Simulation summary

compound & symmetry & system & method & remark & result \\
\hline
Cd6HgS3Te4 & R3m & neutral Cd vacancy (site 1 of 6), 42-atom cell & r2SCAN0 & doubtful: the step to a band edge, which was taken from another method's bands, may not hold here & calculated HOMO-LUMO energy gap ΔE$_{HL}$ 0.000 eV \\
B$_{3}$PAsSb(010) surface & Cm, no. 8 & 6.8 Å thin film & r2SCAN & - & surface formation energy 1.44 J/m² \\
Os$_{4}$Mo$_{4}$V$_{3}$Ta$_{5}$ & P$\bar{4}$3m, no. 215 & - & r2SCAN & - & average volume per atom 15.4 Å^3/atom \\
CoTiSi & P31m, no. 157 & W dopant on a Si site (next to 6 Co and 3 Ti), 1/9 substitution & vdW-DF2 & - & DOS within ~0.4 eV of E$_{F}$ 0.942 states/eV per atom \\
MnMg$_{3}$O$_{4}$ & I4/mmm, no. 139 & - & r2SCAN+rVV10 & not the ground state & maximum atom-resolved spin moment 4.334 Bohr magnetons \\
Nb$_{4}$N$_{5}$(100) surface & I4/m, no. 87 & 10.2 Å thin film & PBEsol & - & work function Φ 3.19 eV \\
Sc2GaAl2N5 & R-3m & neutral Sc-on-Al antisite, 40-atom cell, from the pure elements & r2SCAN & - & formation energy -1.29 eV \\
TaHfK$_{2}$O$_{6}$ & Fm$\bar{3}$m, no. 225 & - & optB88-vdW & - & DOS within ~0.4 eV of E$_{F}$ 0.473 states/eV per atom \\